Calculated properties

At the r2SCAN+rVV10 level, barium ozonide (BaO6) (Ccce, orthorhombic) shows a maximum atomic magnetic moment μ_max of 0.31 Bohr magnetons, a saturation magnetisation μ_0M_s of 0.00 T and a magnetic energy difference ΔE = E_other − EFM (lowest-energy other order) of -4 meV per magnetic atom.
At the the study of doping limits (r2SCAN, against HSE06's band edges) level, Li2Zn3Sn2S8 (P-4, tetragonal) shows a p-type doping limit above the VBM of 1.40 eV, an n-type pinning energy below the CBM of 0.61 eV and a lower of the n-type and p-type doping limits of 0.61 eV.
According to DFT-HSE06, LuWN3 (P21/m, monoclinic) has a theoretical smallest valence-to-conduction band separation at the same k-point of 2.94 eV and a theoretical SOC-corrected band gap of 2.82 eV.
According to r2SCAN+rVV10, alpha-magnesium sesquicarbide has an elastic shear modulus of 49 GPa and a modulus of elasticity of 126 GPa.
At the DFT-HSE06 level, MnHf3Se7 (P-3, trigonal) shows a theoretical smallest valence-to-conduction band separation at the same k-point of 1.61 eV.
At the r2SCAN+rVV10 level, KMoTe2 (P-1, triclinic) shows a ΔEf of -0.51 eV per atom.
According to DD-r2SCANH with spin-orbit coupling, yttrium zirconate pyrochlore has a difference between the lowest direct and fundamental band gaps (E_dir − Eg) in DD-r2SCANH of 0.02 eV.
According to DFT-r2SCAN, Mn4GaAl5 (C2/m, monoclinic) has an elastic shear modulus of 68 GPa and a modulus of elasticity of 165 GPa.
According to DFT-r2SCAN, Pd7Se2 (P21/c, monoclinic) has an elastic shear modulus of 33 GPa and a modulus of elasticity of 92 GPa.
At the DFT-r2SCAN level, CaCu(PO4)(OH) (P212121, orthorhombic) shows a density of 3.84 g cm⁻³, an E_compound − E_competing phases of -1 meV per atom and a cohesive energy (E_coh) of 5.07 eV per atom.
According to DFT-HSE06, Sr2BiI (R-3m) has a theoretical smallest valence-to-conduction band separation at the same k-point of 1.58 eV and a theoretical SOC-corrected band gap of 1.03 eV.
According to DFT-HSE06, Cu2GeO3 (Cc) has a theoretical bandgap of 1.55 eV.
As measured, SiC (R3m) has a density of 3.21 g/cm³ (15R). As measured, SiC (phase not stated) has a cohesive energy of 1180 kJ/mol. According to DFT-r2SCAN, 15R-SiC (R3m) has a density of 3.22 g cm⁻³, an E_compound − E_competing phases of -300 meV per atom and a cohesive energy (E_coh) of 6.44 eV per atom.
According to DFT-r2SCAN, Sr2B5O9(OH)·H2O (P1, triclinic) has a ΔEf of -2.51 eV per atom.
At the DFT-r2SCAN level, Lu8Al7SbO24 (P-1) shows a magnetization M of 0.00 Bohr magnetons per atom.
At the r2SCAN+rVV10 level, Hf3Ga2Ge2SiTe (I-4m2, tetragonal) shows a magnetization M of 0.00 Bohr magnetons per atom.